DFT results

orthorhombic Mn-Fe-Pt-Ni compound MnFePtNi in Imm2, neutral Ni-on-Mn antisite (Ni_Mn), 32-atom supercell by DFT (PBEsol) → N(E) within ~0.4 eV of EF 1.299 states/eV per atom, spin polarization near the Fermi level -0.63 %, total magnetic moment per cell 4.163 μB, largest atomic spin magnetic moment 2.799 μB
AlB2N2P in P3m1, Si substituting for N (site 2 of 4), 25% Si by rVV10 → N(E) within ~0.4 eV of EF 0.122 states/eV per atom
monoclinic scandium sulfide (Sc6S5) in C2/m, (110)-oriented surface, 10.3 Å slab by HISS (remark: doubtful: it includes the strain energy of another functional's geometry) → surface formation energy 1.16 J m-2
rhombohedral Ti-In compound Ti3In2 in R-3m, (0001)-oriented surface, 4.9 Å slab by hybrid DFT (HSE06) (remark: doubtful) → work function φ 4.32 eV
NaPSe3 in C2/m by DFT (PBEsol) → direction-averaged hole mass mh (harmonic mean) 0.474 m_e
monoclinic gold gallium sulfide (AuGaS2) in Cc, (010)-oriented surface, 8.4 Å slab by rev-vdW-DF2 → valence band maximum below the vacuum level 5.91 eV
monoclinic niobium sulfide (Nb3S) in C2 by GFN1-xTB (tight binding) → N(E) within ~0.4 eV of EF 2.356 states/eV per atom
orthorhombic MgRb2HF3 in Immm, (100)-oriented surface, 6.1 Å slab by r2SCAN+rVV10 → surface formation energy 0.51 J m-2